Al1 K3 Te3 (P21/c, #14)
functional: DD-r2SCANH with spin-orbit coupling
calculated bandgap energy: 3.81 eV

Ag1 Cu2 P1 Se4(102) slab (I-42m, #121), slab: large
functional: r²SCAN
energy of hydrogen adsorption with the regularized-restored SCAN (r²SCAN) functional: -0.51 eV
energy of chlorine adsorption with the regularized-restored SCAN (r²SCAN) functional: -0.53 eV
r²SCAN adsorption energy difference ΔE_H* − ΔE_Cl*: 0.01 eV